Computed values

Q: What does r2SCAN+rVV10 give for the reaction Hf(C2H5)4* → Hf vacancy + Hf(C2H5)4(g) at a top Hf atom (originally bonded to 6 F) on ($\bar{1}$11) surface of HfF$_4$ (surface area of 1.78 nm² per cell) (remark: not checked against measurements)?
A: The desorption energy of the etching product is 2.07 eV.

Task: estimate the RPBE//r2SCAN+rVV10 result for the reaction AlCl3(TMEDA)* + 3 H* (on O) → Al vacancy holding 3 H + AlCl3(TMEDA)(g) (TMEDA = tetramethylethylenediamine) at a top Al atom (originally bonded to 3 O) on adsorbate-free amorphous Al$_2$O$_3$ (surface area of 1.11 nm² per cell) (remark: not checked against measurements; a state may be metastable; crowded by its periodic images; one patch of a glass that a learned potential made).
Answer: desorption energy of the etching product 0.07 eV

Q: What does r2SCAN+rVV10 give for the reaction Al(CO)2* + 3 F* → Al vacancy + AlF3(CO)2(g) at a top Al atom (originally bonded to 5 F) on (11$\bar{2}$0) face of alpha-AlF$_3$ (surface area of 1.39 nm² per cell) (remark: not checked against measurements; a state may be metastable)?
A: The desorption energy of the etching product is 3.95 eV.

Task: estimate the HSE06-D3(BJ)//r2SCAN+rVV10 result for the reaction Ga(NMe2)2* + F* → Ga vacancy + GaF(NMe2)2(g) at a top Ga atom (originally bonded to 6 F) on GaF3(01-12) at its sixfold site (2.01 nm² cell) (remark: not checked against measurements; a state may be metastable).
Answer: desorption energy of the etching product 4.13 eV

Task: estimate the r2SCAN+rVV10 result for the reaction Sn(NH2)* + 3 F* → Sn vacancy + SnF3(NH2)(g) at a top Sn atom (originally bonded to 6 F) on (001) surface of SnF$_4$ (surface area of 1.65 nm² per cell) (remark: not checked against measurements).
Answer: desorption energy of the etching product 4.81 eV

Task: estimate the ωB97M-V//r2SCAN+rVV10 result for the reaction La(acnac)3* → La vacancy + La(acnac)3(g) (acnac = 4-iminopent-2-en-2-olate) at a top La atom (originally bonded to 8 Cl) on (10$\bar{1}$0) surface of LaCl$_3$ (surface area of 1.96 nm² per cell) (remark: not checked against measurements; a state may be metastable).
Answer: desorption energy of the etching product 5.04 eV

Q: What does ωB97M-V//r2SCAN+rVV10 give for the reaction Co(CH3CN)2* + 2 Cl* → CoCl2(CH3CN)2(g) at the added Co atom (originally bonded to 4 Cl) on CoCl$_2$(10$\bar{1}$4) with one added CoCl$_2$ unit (surface area of 1.49 nm² per cell) (remark: not checked against measurements)?
A: The desorption energy of the etching product is 2.21 eV.

Task: estimate the rev-vdW-DF2//r2SCAN+rVV10 result for the reaction Zr(OCH3)3* + F* → Zr vacancy + ZrF(OCH3)3(g) at a top Zr atom (originally bonded to 6 F; already out on the surface, 6.4 Å from its lattice site) on fluorinated monoclinic ZrO$_2$($\bar{1}$11) surface at a F coverage of 18.0 nm⁻² (surface: rebuilt, cell area: 1.33 nm²) (remark: not checked against measurements; includes a rearrangement of the surface; the surface has many rebuilt forms, and lower ones may exist; the surface is metastable, as it has a lower form).
Answer: desorption energy of the etching product 2.62 eV

Q: What does ωB97M-V//r2SCAN+rVV10 give for the reaction Pb(Me2amd)* + F* → Pb vacancy + PbF(Me2amd)(g) (Me2amd = N,N'-dimethylacetamidinate) at a top Pb atom (originally bonded to 7 F) on β-PbF2(111) (1.35 nm² cell) (remark: not checked against measurements; may include a rearrangement of the surface; the vacancy's form may be peculiar to r2SCAN+rVV10)?
A: The desorption energy of the etching product is 2.25 eV.

Q: What does ωB97M-V//r2SCAN+rVV10 give for the reaction Zr(CO)* + 4 F* → ZrF4(CO)(g) at the added Zr atom (originally bonded to 6 F) on β-ZrF$_4$(100) carrying one extra ZrF$_4$ formula unit (surface area of 1.54 nm² per cell) (remark: not checked against measurements)?
A: The desorption energy of the etching product is 2.18 eV.

Q: What does rev-vdW-DF2//r2SCAN+rVV10 give for the reaction Sc(CH3CN)* + 3 F* → Sc vacancy + ScF3(CH3CN)(g) at a top Sc atom (originally bonded to 5 F) on (100) ScF$_3$ at the fivefold site (surface area of 1.62 nm² per cell) (remark: not checked against measurements; includes a rearrangement of the surface; the vacancy's form may be peculiar to r2SCAN+rVV10)?
A: The desorption energy of the etching product is 5.20 eV.